Simulation summary

Q: What does PET-MAD corrected by r2SCAN, by heating in classical dynamics give for BeV2O6 (space group C2/c)?
A: The temperature of the first symmetry change of the time-averaged structure in molecular dynamics with a DFT-corrected potential is 375 K.